- Ta6AlSn in Pm-3, no. 200: a learned potential, on a structure that the potential relaxed and DFT didn't volume of the MLFF-optimized structure without DFT optimization 17.86 A^3/atom, MLIP formation energy (MLIP-relaxed structure, no DFT relaxation) -0.119 eV/atom, MLIP energy above competing phases (MLIP-relaxed structure, no DFT relaxation) 56 meV/atom